Computed values

compound; symmetry; system; method; result
FrIrTeO₆; Imma; -; r2SCAN; "electron mass (along a) 0.51 m_e; electron mass (along c) 1.8 m_e; electron mass (along b) 2.7 m_e"
Fr₃LaBr₆; P4₂/m; -; r2SCAN+rVV10; volume 41 Å³/atom
GeO₂N; P2/m; -; r2SCAN+rVV10; "electrons per atom (filled shells, N 2p) 3.0; band centre from the valence band top (filled shells, N 2p) -3.91 eV"
C₁₃H₁₇BrCl₂N₂OPtS; P-1; -; r2SCAN+rVV10; "electron density of states mass 8.6 m_e; effective density of conduction states at 300 K 6.4e+20 per cm³; distance to the next conduction band 0.04 eV; hole mass 14 m_e; hole density of states mass 9.6 m_e; effective density of valence states at 300 K 7.5e+20 per cm³"
Mg₅NiPd₂In₂; P4/mbm; -; r2SCAN; "unscreened plasma energy of free electrons 5.42 eV; lowest plasmon 10.24 eV; plasmonic quality −ε1/ε2 at 633 nm 1.1; sunlight absorbed by an opaque piece 22 %; daylight through a 10 nm film 24 %; width of hyperbolic range 0.00 eV"
AgCoSe2; C2/m; -; r2SCAN; resistivity times mean free path along worst axis 899 ×10⁻¹⁶ Ω m²
ordered NiGa₀.₂₅Al₀.₇₅; P4/mmm; -; r2SCAN; "plasma frequency 6.98 eV; rms Fermi velocity 7.45 ×10⁵ m/s; resistivity times mean free path 7.65 ×10⁻¹⁶ Ω m²; lowest plasma frequency 6.77 eV; highest plasma frequency 7.09 eV; resistivity times mean free path along best axis 7.41 ×10⁻¹⁶ Ω m²"
CaMg₂Pd; Cmcm; -; r2SCAN; "plasma frequency 5.25 eV; rms Fermi velocity 6.67 ×10⁵ m/s; resistivity times mean free path 13.2 ×10⁻¹⁶ Ω m²; lowest plasma frequency 4.49 eV; highest plasma frequency 6.27 eV; resistivity times mean free path along best axis 10.1 ×10⁻¹⁶ Ω m²"
Ca₅Pt₂Ga; I4/mcm; -; r2SCAN; "unscreened plasma energy of free electrons 2.11 eV; least unscreened plasma energy over polarisations 2.00 eV; lowest plasmon 10.16 eV; plasmonic quality −ε1/ε2 at 633 nm 0.39; sunlight absorbed by an opaque piece 42 %; daylight through a 10 nm film 34 %"
BiGe₄Te₅; Immm; -; r2SCAN+rVV10; "elastic constant (C44) 0.8 GPa; elastic constant (C55) 40.2 GPa; elastic constant (C66) 14.0 GPa"
Ti₂VB₆; P6/mmm; -; r2SCAN; "interband ε2 (3 eV) 13; interband ε2 (5 eV) 9.1"
Ta₂BAs; P6₃/mmc; -; r2SCAN; mean interband ε2 from 800 to 2500 nm 36
SrCo2O4; Pmmn; -; r2SCAN+U; "electron density of states mass 1.6 m_e; effective density of conduction states at 300 K 5e+19 per cm³; distance to the next conduction band 0.00 eV; hole mass 3.4 m_e; hole density of states mass 9.2 m_e; effective density of valence states at 300 K 7e+20 per cm³"
CaZn₂Si₂O₇·H₂O; Aea2; -; r2SCAN; "electron mass (along c) 0.45 m_e; electron mass (along a) 0.46 m_e; electron mass (along b) 0.46 m_e"
TaS2BrCl; P-1; -; r2SCAN with spin–orbit coupling; r2SCAN gap with the coupling 1.64 eV
AgTi2S4; C2/m; -; r2SCAN; "magnetisation 0.047 T; spin polarisation at Fermi level 36 %"
Li₅Cu₃O₆; P1; -; HSE06; calculated band gap 1.8 eV
Y2Br3; C2/m; -; r2SCAN+rVV10 shifted to the HSE06 gap; "calculated onset above band gap 0.12 eV; onset of direct absorption at 10 per μm 1.36 eV; direct absorption at 589 nm 18 per μm; efficiency of an ideal solar cell 0.5 μm thick by direct absorption 29.3 %"
HfNb₂Si₂; P4/mbm; -; r2SCAN; "plasma frequency 2.66 eV; rms Fermi velocity 4.61 ×10⁵ m/s; resistivity times mean free path 33.5 ×10⁻¹⁶ Ω m²; lowest plasma frequency 2.39 eV; highest plasma frequency 3.13 eV; resistivity times mean free path along best axis 24.8 ×10⁻¹⁶ Ω m²"
TlBS₃; Cc; -; r2SCAN with spin–orbit coupling; "valence spin splitting 0.00 meV; conduction spin splitting 40 meV"
Sc₅IrIn₄; P4/mmm; -; r2SCAN; magnetic moment 0.0 μB/atom
VNiRuGa; F-43m; 99Ru Mössbauer spectroscopy; r2SCAN; "isomer shift against Ru metal (Ru) -0.20 mm/s; quadrupole coupling (Ru) 0.00 mm/s"
NdPd₃S₄; Pm-3n; -; r2SCAN; "elastic constant (C11) 161 GPa; elastic constant (C12) 87.9 GPa; elastic constant (C44) 32.4 GPa"
PbCr₅S₈; C2/m; -; r2SCAN; band centre from the Fermi level (filled shells, S 3p) -4.32 eV
RhPt₄In; C2/m; -; r2SCAN; "states at the Fermi level per eV per atom of its element (Rh 4d) 1.84; states at the Fermi level per eV per atom of its element (Pt 5d) 0.99; states at the Fermi level per eV per atom of its element (In 5s) 0.099; states at the Fermi level per eV per atom of its element (In 5p) 0.13"
Ti₃NbIn₂C₂; P3m1; -; r2SCAN; states at the Fermi level 0.29 per eV per atom
Hf₂Pd₉Ag; P4/mmm; -; r2SCAN; bulk modulus 175 GPa
KCuHfS₃; Cmcm; -; r2SCAN; "elastic constant (C11) 131 GPa; elastic constant (C12) 19.5 GPa; elastic constant (C13) 18.2 GPa; elastic constant (C22) 53.0 GPa; elastic constant (C23) 17.3 GPa; elastic constant (C33) 156 GPa"
TiMn2B2; I4/mmm; -; r2SCAN; states at the Fermi level 0.60 per eV per atom
Ca₂LaSi₄; Immm; -; r2SCAN; "mean Bader charge (Ca) 1.32 e; mean Bader charge (La) 1.35 e; mean Bader charge (Si) -1.00 e"
Mn5Si4O14; P-1; -; r2SCAN+U; volume 13 Å³/atom
V₂ZnAl; P4/mmm; -; r2SCAN; "mean Bader charge (V) 0.41 e; mean Bader charge (Zn) -0.59 e; mean Bader charge (Al) -0.22 e"